Simulation summary

Calculations on Ga3 K1 Na2 Te6 [C2/m] with r2SCAN yield a mass density of 5.074 g cm⁻³, a nearest-neighbor distance averaged over all atoms of 2.922 Å, a lattice constant a of 7.175 Å, a unit-cell parameter b of 12.41 Å, a lattice parameter c of 8.136 Å and a β (conventional cell) of 106.8 deg.
Calculations on scheelite-type uranium(IV) silicate with PBEsol yield a mass density of 8.144 g cm⁻³, a nearest-neighbor distance averaged over all atoms of 1.765 Å, a lattice constant a of 4.943 Å, a lattice parameter c of 11.02 Å and a mean bond length at the Si site for 4-fold coordination of 1.654 Å. Experiment gives USiO4 (coffinite, I41/amd) a density of 7.185 g/cm³ (X-ray).
Calculations on Hf1 Se8 Zr3 [P1] with r2SCAN yield a mass density of 6.462 g cm⁻³, a nearest-neighbor distance averaged over all atoms of 2.652 Å, a lattice constant a of 6.406 Å, a unit-cell parameter b of 6.476 Å, a lattice parameter c of 6.715 Å and a mean bond length at the Zr site for 7-fold coordination of 2.764 Å.
With PBEsol, we obtain for Mn2 Nb3 Ru6 Ta1 [I4mm] a mass density of 11.01 g cm⁻³, a nearest-neighbor distance averaged over all atoms of 2.658 Å, a lattice constant a of 4.431 Å, a lattice parameter c of 18.07 Å, a mean bond length at the Ta site for 14-fold coordination of 2.871 Å and a mean bond length at the Nb site for 14-fold coordination of 2.872 Å.
With HSE06, we obtain for Bi1 O7 Sb1 Te2 [C2] a mass density of 6.094 g cm⁻³, a nearest-neighbor distance averaged over all atoms of 1.955 Å, a lattice constant a of 8.042 Å, a unit-cell parameter b of 7.945 Å, a lattice parameter c of 6.048 Å and a β (conventional cell) of 100.2 deg.
Calculations on Co1 Fe1 Sn2 [P4/mmm] with PBEsol yield a mass density of 9.815 g cm⁻³, a nearest-neighbor distance averaged over all atoms of 2.685 Å, a mean bond length at the Co site for 8-fold coordination of 2.685 Å and a mean bond length at the Fe site for 8-fold coordination of 2.685 Å.
Calculations on Hg1 Mg1 Se2 Te2 Zn2 [Pm] with PBEsol yield a mass density of 5.752 g cm⁻³, a nearest-neighbor distance averaged over all atoms of 2.552 Å, a lattice constant a of 7.351 Å, a unit-cell parameter b of 4.279 Å, a lattice parameter c of 7.445 Å and a β (conventional cell) of 108.6 deg.
With PBEsol, we obtain for Be5 Na2 P6 Zn3 [Cm] a mass density of 3.117 g cm⁻³, a nearest-neighbor distance averaged over all atoms of 2.286 Å, a lattice constant a of 20.23 Å, a unit-cell parameter b of 3.804 Å, a lattice parameter c of 6.585 Å and a β (conventional cell) of 96.03 deg.
Calculations on Al2 In1 Rh8 Sc4 Tl1 [I4/mmm] with r2SCAN yield a mass density of 9.116 g cm⁻³, a nearest-neighbor distance averaged over all atoms of 2.702 Å, a lattice constant a of 6.279 Å, a lattice parameter c of 12.72 Å, a mean bond length at the In site for 8-fold coordination of 2.763 Å and a mean bond length at the Tl site for 8-fold coordination of 2.799 Å.
With HSE06, we obtain for wurtz-stannite Ag₂ZnSiS₄ a mass density of 4.316 g cm⁻³, a nearest-neighbor distance averaged over all atoms of 2.256 Å, a lattice constant a of 7.376 Å, a unit-cell parameter b of 7.067 Å, a lattice parameter c of 6.459 Å and a mean bond length at the Ag site for 4-fold coordination of 2.566 Å. Measurements on Ag2ZnSiS4 (monoclinic, Pc) find a density of 4.366 g/cm³ (calculated from X-ray cell).
With r2SCAN, we obtain for Y2Ag2S2TeSe [P1] a mass density of 5.644 g cm⁻³, a nearest-neighbor distance averaged over all atoms of 2.696 Å, a lattice constant a of 4.266 Å, a unit-cell parameter b of 6.771 Å, a lattice parameter c of 6.776 Å and a mean bond length at the Se site for 5-fold coordination of 2.828 Å.
With HSE06, we obtain for Sr2Ag2TeSBr2 [Imma] a mass density of 5.455 g cm⁻³, a nearest-neighbor distance averaged over all atoms of 2.905 Å, a lattice constant a of 6.730 Å, a unit-cell parameter b of 6.774 Å, a lattice parameter c of 18.98 Å and a mean bond length at the Te site for 4-fold coordination of 2.939 Å.
With HSE06, we obtain for Cu4 Ge2 S4 Se3 Te1 Zn2 [P1] a mass density of 5.048 g cm⁻³, a nearest-neighbor distance averaged over all atoms of 2.328 Å, a lattice constant a of 6.754 Å, a unit-cell parameter b of 6.788 Å, a lattice parameter c of 7.815 Å and a mean bond length at the Te site for 4-fold coordination of 2.575 Å.
Calculations on Fe1 Mn12 Ni1 Pd2 [Amm2] with PBEsol (remark: doubtful) yield a mass density of 9.360 g cm⁻³, a nearest-neighbor distance averaged over all atoms of 2.420 Å, a lattice constant a of 8.062 Å, a unit-cell parameter b of 5.031 Å, a lattice parameter c of 8.632 Å and a mean bond length at the Fe site for 12-fold coordination of 2.519 Å.
Calculations on Ga3 In1 S4 [Cm] with r2SCAN+D3(BJ) yield a mass density of 4.137 g cm⁻³, a nearest-neighbor distance averaged over all atoms of 2.352 Å, a lattice constant a of 15.84 Å, a unit-cell parameter b of 3.647 Å, a lattice parameter c of 6.342 Å and a β (conventional cell) of 97.84 deg.
With r2SCAN, we obtain for Ge4 Nb2 Sb4 Ta1 V1 [I4mm] a mass density of 8.847 g cm⁻³, a nearest-neighbor distance averaged over all atoms of 2.729 Å, a lattice constant a of 5.250 Å, a lattice parameter c of 16.28 Å, a mean bond length at the V site for 9-fold coordination of 2.791 Å and a mean bond length at the Ta site for 9-fold coordination of 2.807 Å.
With r2SCAN, we obtain for Ge1 Lu2 O7 Sn1 [Imma] a mass density of 8.468 g cm⁻³, a nearest-neighbor distance averaged over all atoms of 2.003 Å, a lattice constant a of 7.118 Å, a unit-cell parameter b of 7.134 Å, a lattice parameter c of 10.09 Å and a mean bond length at the Sn site for 6-fold coordination of 2.044 Å.
Calculations on Ni6 Ta1 V2 Zn3 [Cmmm] with r2SCAN yield a mass density of 9.587 g cm⁻³, a nearest-neighbor distance averaged over all atoms of 2.505 Å, a lattice constant a of 3.694 Å, a unit-cell parameter b of 11.13 Å, a lattice parameter c of 7.001 Å and a mean bond length at the V site for 12-fold coordination of 2.584 Å.
With r2SCAN, we obtain for YFeRuAsP [C2] a mass density of 7.463 g cm⁻³, a nearest-neighbor distance averaged over all atoms of 2.442 Å, a mean bond length at the Ru site for 4-fold coordination of 2.318 Å and a mean bond length at the Fe site for 4-fold coordination of 2.319 Å.
Calculations on AlGaP2Te4Se4 [P1] with HSE06 yield a mass density of 4.420 g cm⁻³, a nearest-neighbor distance averaged over all atoms of 2.337 Å, a lattice constant a of 6.554 Å, a unit-cell parameter b of 6.576 Å, a lattice parameter c of 8.643 Å and a mean bond length at the Al site for 4-fold coordination of 2.527 Å.
With PBEsol, we obtain for Al12CoNi2 [C2/m] a mass density of 3.670 g cm⁻³, a nearest-neighbor distance averaged over all atoms of 2.458 Å, a lattice constant a of 7.756 Å, a unit-cell parameter b of 10.90 Å, a lattice parameter c of 5.356 Å and a β (conventional cell) of 92.41 deg.
With HSE06, we obtain for O16 Sn7 Ti1 [C2] a mass density of 6.759 g cm⁻³, a nearest-neighbor distance averaged over all atoms of 2.005 Å, a lattice constant a of 9.413 Å, a unit-cell parameter b of 11.43 Å, a lattice parameter c of 6.991 Å and a β (conventional cell) of 132.1 deg.
Calculations on Cs3RbF8 [Immm] with r2SCAN yield a mass density of 4.284 g cm⁻³, a nearest-neighbor distance averaged over all atoms of 2.223 Å, a lattice constant a of 5.830 Å, a unit-cell parameter b of 7.272 Å, a lattice parameter c of 11.63 Å and a mean bond length at the Cs site for 2-fold coordination of 2.625 Å.
With r2SCAN, we obtain for ZrHf2Se [Cmcm] a mass density of 10.81 g cm⁻³, a nearest-neighbor distance averaged over all atoms of 2.766 Å, a lattice constant a of 3.644 Å, a unit-cell parameter b of 10.26 Å, a lattice parameter c of 8.663 Å and a mean bond length at the Se site for 9-fold coordination of 2.817 Å.
With HSE06, we obtain for Al1 As4 Ga1 Sr3 [C2] a mass density of 4.501 g cm⁻³, a nearest-neighbor distance averaged over all atoms of 2.681 Å, a lattice constant a of 13.57 Å, a unit-cell parameter b of 10.50 Å, a lattice parameter c of 6.830 Å and a β (conventional cell) of 90.17 deg.
With r2SCAN, we obtain for Cu2 F4 O4 Pb1 Sr3 [Amm2] a mass density of 6.003 g cm⁻³, a nearest-neighbor distance averaged over all atoms of 2.252 Å, a lattice constant a of 5.600 Å, a unit-cell parameter b of 5.606 Å, a lattice parameter c of 12.99 Å and a mean bond length at the Sr site for 8-fold coordination of 2.554 Å.
Calculations on I12 K3 Rb1 Sn2 [P1] with r2SCAN yield a mass density of 4.192 g cm⁻³, a nearest-neighbor distance averaged over all atoms of 3.051 Å, a lattice constant a of 8.082 Å, a unit-cell parameter b of 8.369 Å, a lattice parameter c of 11.50 Å and a mean bond length at the K site for 8-fold coordination of 3.738 Å.
Calculations on Ge1 O6 W1 Zn1 [P3̄1c] with PBEsol yield a mass density of 7.598 g cm⁻³, a nearest-neighbor distance averaged over all atoms of 1.931 Å, a lattice constant a of 4.938 Å, a lattice parameter c of 8.647 Å and a mean bond length at the Ge site for 6-fold coordination of 1.908 Å.
Calculations on Nb1 Ta1 W4 [P1̄] with r2SCAN yield a mass density of 16.93 g cm⁻³, a nearest-neighbor distance averaged over all atoms of 2.734 Å, a lattice constant a of 5.547 Å, a unit-cell parameter b of 5.547 Å, a lattice parameter c of 7.008 Å and a mean bond length at the Ta site for 8-fold coordination of 2.795 Å.
Calculations on Ti5NbC2As2 [Amm2] with r2SCAN yield a mass density of 6.056 g cm⁻³, a nearest-neighbor distance averaged over all atoms of 2.226 Å, a lattice constant a of 8.176 Å, a unit-cell parameter b of 3.293 Å, a lattice parameter c of 10.31 Å and a mean bond length at the Nb site for 2-fold coordination of 2.157 Å.
With HSE06, we obtain for Au4 In4 Se5 Te3 [P1] a mass density of 6.593 g cm⁻³, a nearest-neighbor distance averaged over all atoms of 2.511 Å, a lattice constant a of 8.132 Å, a unit-cell parameter b of 8.276 Å, a lattice parameter c of 8.542 Å and a mean bond length at the Te site for 3-fold coordination of 2.748 Å.
Calculations on Be2 Sb4 Si1 Sn1 [I4̄] with r2SCAN yield a mass density of 5.114 g cm⁻³, a nearest-neighbor distance averaged over all atoms of 2.519 Å, a lattice constant a of 5.955 Å, a lattice parameter c of 11.94 Å and a mean bond length at the Sb site for 4-fold coordination of 2.588 Å.